Computed values

clean TiN(100), reaction [C5HF6O2]* + MoO2Cl2 → Cl* + [C5HF6O2]MoO2Cl* at a full inhibitor layer of hexafluoroacetylacetone (enol) (bound by Hhfac → C5HO2F6* + ½ H2; 2.8 per nm²), less one molecule per cell,, in-plane cell area 1.78 nm² | optB88-vdW//r2SCAN+rVV10 (remark: not checked against measurements; in the adsorbed product the ligand only bridges to the surface; its electronic state is in doubt; other bonds change too) | energy change of reaction from isolated reactants to adsorbed products: -3.94 eV
OH-terminated amorphous HfO2 (6.7 OH nm⁻²), reaction O-[C3H9Si]* + InMe3 → O-InMe2* + [C3H9Si]Me (InMe3 = trimethylindium) at a full inhibitor layer of (dimethylamino)trimethylsilane (bound by SiMe3(NMe2) + H* → SiC3H9* + C2H7N; 2.5 per nm²), less one molecule per cell,, in-plane cell area 1.19 nm² | HSE06-D3(BJ)//r2SCAN+rVV10 (remark: not checked against measurements; one patch of a glass that a learned potential made) | E_TS relative to the separated reactants: 1.19 eV | energy barrier with respect to the adsorbed state: 2.55 eV | energy change of reaction from isolated reactants to adsorbed products: -0.32 eV | reaction energy between isolated reactants and isolated products: 0.26 eV